We ran HSE06 + transition-state theory with a kT/h prefactor on a near-interface Ga dangling bond backed by three As, Al2O3 on In0.5Ga0.5As(110) (1.2 Å into the In0.5Ga0.5As from interface 1, the upper (110) face of In0.5Ga0.5As against Al2O3, total charge 0, reaction: Ga-H + H2O → Ga-OH + H2) (remark: one path at one site in one model; not checked against measurements) and found that its log10 of the zero-point-corrected forward rate per second (at 125 °C) is 2.8 and its log10 of the zero-point-corrected forward rate per second (at 400 °C) is 7.2.